monoclinic Cd2Hg2Mg3Zn3Se10 in No. 6
functional: r2SCAN meta-GGA
remark: doubtful: it includes the strain energy of another functional's geometry
mixing enthalpy with respect to R3m CdHgZn3Se5 and R3m CdHgMg3Se5: 5.140 meV/atom

HfTiSe4 in Imma, neutral Ti-on-Hf antisite, 24-atom cell, from the pure elements
functional: r2SCAN meta-GGA
energy of formation: 0.78 eV

tetragonal BaLu2O4 in No. 141, S substitutional on O, 1-in-16 replacement
functional: r2SCAN meta-GGA
computed largest Eg near the Fermi energy: 3.453 eV
computed E_LUMO − E_HOMO: 3.453 eV

cubic TiMnIrGe(110) surface in No. 216, thickness t = 8.4 Å
functional: HSE06 hybrid DFT
magnetic moment per atom: 0.50 μB/atom

tetragonal CoPtCuAl5(110) surface in No. 99, thickness t = 10.0 Å
functional: HSE06 hybrid DFT
computed bandgap: 0.00 eV

tetragonal Ni3Cu in No. 139, neutral missing Ni atom (site 3 of 3), 32-atom cell, Ni-rich growth conditions
functional: r2SCAN meta-GGA
energy of formation: 1.51 eV

InGaP2 in P3m1
functional: PBE0
computed largest Eg near the Fermi energy: 2.355 eV
computed E_LUMO − E_HOMO: 2.355 eV
expt.: InGaP2 (phase not stated): band gap 1.86 eV (lattice-matched to GaAs; varies with ordering)

Mg2HgZnTe4 in Pm, neutral Te vacancy (next to 1 Hg and 3 Mg), 32-atom cell
functional: DFT (PBEsol)
computed largest Eg near the Fermi energy: 1.012 eV
computed E_LUMO − E_HOMO: 1.012 eV

In8Te3Se2S3 in Cm, neutral In-on-Te antisite (site 1 of 3), 48-atom cell
functional: HSE06 hybrid DFT
density of electronic states g(E) within roughly 0.4 eV on either side of the Fermi level: 0.269 states/eV per atom

tetragonal AgPbSeF(100) surface in No. 129, thickness t = 12.3 Å
functional: optB88-vdW
conduction band minimum below the vacuum level: 3.56 eV

trigonal HfSn4S6Se4 in No. 156, neutral missing Se atom (site 3 of 4), pure-element reservoirs, 45-atom supercell
functional: optB88-vdW
remark: doubtful: it includes the strain energy of another functional's geometry
energy of formation: 0.92 eV

tetragonal FeRhCo2(100) surface in No. 119, thickness t = 5.4 Å
functional: r2SCAN+rVV10
density of electronic states g(E) within roughly 0.2 eV on either side of the Fermi level: 0.695 states/eV per atom
electron spin polarization in an energy window around EF: -57.79 %
largest on-site spin moment: 3.316 μ_B

trigonal La2Cu3Ga6 in No. 157, neutral Cu on the Ga site (3-fold site), pure-element reservoirs, 33-atom supercell
functional: HSE06 hybrid DFT
remark: doubtful: it includes the strain energy of another functional's geometry
energy of formation: 0.89 eV

tetragonal Cu2InAlTe4(100) surface in No. 82, thickness t = 6.1 Å
functional: DFT (PBEsol)
surface energy per unit area: 0.52 J m⁻²

tetragonal Ir4Cu(101) surface in No. 87, thickness t = 12.8 Å
functional: SCAN+rVV10
density of electronic states g(E) within roughly 0.2 eV on either side of the Fermi level: 0.843 states/eV per atom

AgSn2Sb3 in Cc, Ga substituting for Sn (site 2 of 2), 1 in 12
functional: r2SCAN meta-GGA
unit-cell edge length a: 7.895 Å
lattice parameter b: 13.75 Å
length of lattice vector c: 7.878 Å
mean dopant–neighbour distance over the 4 closest atoms: 2.684 Å
volume change per atom: -1.455 %

HfZr3Sb2P2 in P3m1, Se substituting for P (next to 3 Hf and 3 Zr), 1 in 8
functional: r2SCAN meta-GGA
unit-cell edge length a: 3.854 Å
length of lattice vector c: 13.22 Å
mean dopant–neighbour distance over the 6 closest atoms: 2.700 Å
volume change per atom: 0.688 %

triclinic Sc3AuO6(100) surface in No. 2, thickness t = 9.6 Å
functional: N12-SX
computed minimum direct energy gap: 3.969 eV

MnPt7Si2 in I4/mmm
functional: r2SCAN+rVV10
remark: not the ground state
magnetic moment per atom: 0.45 μB/atom

rhombohedral Ba2RhNi in No. 160, neutral missing Ni atom, pure-element reservoirs, 28-atom supercell
functional: r2SCAN meta-GGA
energy of formation: 0.88 eV

tetragonal ScTiP in No. 129
functional: DFT (PBEsol)
E_f: -1.23 eV per atom

La3RuTe in C2/m, (010) surface, 6.5 Å film
functional: DFT (PBEsol)
density of electronic states g(E) within roughly 0.2 eV on either side of the Fermi level: 0.983 states/eV per atom

hexagonal trivanadium tetrasulfide in No. 176
functional: AM05
density of electronic states g(E) within roughly 0.4 eV on either side of the Fermi level: 0.595 states/eV per atom

orthorhombic W3GeSi5 in No. 42
functional: PET-OMat-S (machine-learned potential)
bulk modulus K: 207 GPa

orthorhombic SrZnIn3 in No. 42
functional: r2SCAN meta-GGA
density of electronic states g(E) within roughly 0.4 eV on either side of the Fermi level: 0.280 states/eV per atom

orthorhombic LaRhAgGa2 in No. 67, Li substitutional on Ag, 1-in-6 replacement
functional: AM05
density of electronic states g(E) within roughly 0.4 eV on either side of the Fermi level: 0.553 states/eV per atom

monoclinic YSc5S6(010) surface in No. 12, thickness t = 16.5 Å
functional: AM05
workfunction: 2.69 eV

rhombohedral Sc3Ni8In in No. 160
functional: r2SCAN+rVV10
density of electronic states g(E) within roughly 0.4 eV on either side of the Fermi level: 0.795 states/eV per atom

orthorhombic CdZn3Se2Te2 in No. 38, Bi substitutional on Te (next to 2 Cd and 2 Zn), 1-in-8 replacement
functional: HSE06 hybrid DFT
ΔE_sub: 2.18 eV

Ni5Sb2 in P-1, Mn substituting for Ni (site 3 of 4), 1 in 20
functional: r2SCAN+rVV10
density of electronic states g(E) within roughly 0.4 eV on either side of the Fermi level: 0.701 states/eV per atom
electron spin polarization in an energy window around EF: -4.66 %
net spin magnetic moment per cell: 4.618 μ_B
largest on-site spin moment: 3.812 μ_B

monoclinic Sn2Ge3Si7 in No. 8, neutral missing Sn atom (next to 4 Si), 36-atom supercell
functional: mTASK
computed E_LUMO − E_HOMO: 0.000 eV

tetragonal Ti2Ru in No. 139, vanadium substitutional on Ti, 1-in-18 replacement
functional: r2SCAN+SOC
ΔE_sub: 0.21 eV